Simulation summary

At the DFT (PBEsol) level, GeSiN2O in Cm shows a unit-cell edge length a of 5.636 angstrom, a b-axis lattice constant of 9.110 angstrom, a cell parameter along the c axis of 4.994 angstrom, a mass density of 3.749 g/cc, a nearest-neighbor distance averaged over all atoms of 1.712 angstrom and a lattice angle β of the conventional cell of 90.50 °. According to DFT (PBEsol), a (1 1 0)-oriented surface of β-lithium aluminide in Fd-3m (9.0 Å slab) has a density of states N(E) averaged over approximately EF ± 0.2 eV of 0.308 states/eV per atom. At the DFT (LDA) level, a (1 1 0)-oriented surface of LiSi2N3 in Cmc2_1 (4.6 Å slab) shows a surface energy γ of 2.0 J m-2. At the DFT (PBEsol) level, As substituting for Ge (site 1 of 3) in Si4Ge3Sn in P3m1 (1 in 12) shows a substitution energy E_sub of 0.4 eV. According to r²SCAN+D3(BJ)-ATM, ordered Sc0.875In0.125N in C2/m has a theoretical largest Eg near the Fermi energy of 0.831 eV and a theoretical energy gap between occupied and unoccupied states of 0.831 eV. According to DFT (PBEsol), a v(Li)^{0} center (site 2 of 2) in Li2TaNbO6 in R3 (simulation box of 40 atoms) has a total magnetization of the cell of 0.999 Bohr magnetons and a max. atomic spin moment ms of 0.110 Bohr magnetons. According to rev-vdW-DF2, the (10-10) surface of SnGe in P63mc (7.4 Å film, hydrogen-capped) has a theoretical E_gap of 0.6 eV. At the DFT (PBEsol) level, a (11-20)-oriented surface of ordered MnS0.5Se0.5 in P3m1 (6.0 Å slab) (remark: not the ground state) shows a work function Φ of 5.0 eV. According to DFT (PBEsol), the (100) surface of CsCNO in Pnma (3.9 Å film) has a nearest-neighbor distance averaged over all atoms of 1.642 angstrom, a distance between the top and bottom atomic planes of the slab of 2.669 angstrom and a shortest interatomic distance of 1.198 angstrom. At the LDA+U level, CaPbZrTiO6 in Pm (remark: doubtful: it includes the strain energy of another functional's geometry) shows a ΔE_mix vs. Pmm2 CaPbTi2O6 and Pmm2 CaPbZr2O6 of 3.853 meV atom⁻¹. At the DFT (r2SCAN) level, a Ti(Zr) center (site 2 of 2) in Zr3Ta2C5 in C2/m (1/9 substitution) shows a substitution energy E_sub of 0.4 eV. At the DFT (LDA) level, a P(Se) center (site 4 of 4) in ordered In0.25Ga0.75Se in P3m1 (1/16 substitution) (remark: doubtful: it includes the strain energy of another functional's geometry) shows a substitution energy E_sub of 1.2 eV. According to DFT (PBE), the (001) surface of rock-salt YSb in Fm-3m (15.5 Å film) has a work function Φ of 4.1 eV. According to r²SCAN+rVV10, hafnium ditelluride in C2/m has a density of states N(E) averaged over approximately EF ± 0.4 eV of 0.226 states/eV per atom. According to DFT (r2SCAN), RhPt2 in P-3m1 (biaxially strained by +1.5% in the (0001) plane ({111} in cubic notation)) has a density of states N(E) averaged over approximately EF ± 0.4 eV of 1.567 states/eV per atom. According to hybrid DFT (HSE06), a (1 1 0)-oriented surface of CsCl-type TiZn (10.9 Å slab) (remark: doubtful: the step to a band edge, which was taken from another method's bands, may not hold here) has a work function Φ of 4.3 eV. According to DFT (r2SCAN), MgIr2Si in Fm-3m has an enthalpy of formation of -0.6 eV/atom. According to DFT (PBEsol), a (0 1 0)-oriented surface of RhCoPt2 in C2/m (4.0 Å slab) has a surface energy γ of 2.5 J m-2. At the DFT (PBE) level, an In(Al) center (site 2 of 3) in WAl5 in P6_322 (1/30 substitution) shows a unit-cell edge length a of 4.940 angstrom, a cell parameter along the c axis of 8.904 angstrom, an average of the 12 shortest interatomic distances from the doping site of 2.858 angstrom and a relative change in volume per atom of 1.393 %. According to PW91, a (0 1 0)-oriented surface of ordered WSi1.5Ge0.5 in Amm2 (6.9 Å slab) has a work function Φ of 4.4 eV. At the DFT (PBEsol) level, a (1 1 0)-oriented surface of Mg2CdZnO4 in P4mm (6.6 Å slab) shows a nearest-neighbor distance averaged over all atoms of 2.101 angstrom, a distance between the top and bottom atomic planes of the slab of 4.806 angstrom and a shortest interatomic distance of 2.037 angstrom. At the SCAN level, a (0 1 0)-oriented surface of Cd3Zn2Se4Te in Cm (8.6 Å slab) shows a valence band maximum below the vacuum level of 5.9 eV. According to DFT (PBE), a N(O) center in tungsten trioxide in Pm-3m (1/24 substitution) has a substitution energy E_sub of 4.7 eV. At the MACE-MPA-0 (machine-learned potential) level, a P(Ge) center (site 3 of 3) in SnSi4C2Ge3 in Cm (1/9 substitution) shows a substitution energy E_sub of -0.7 eV.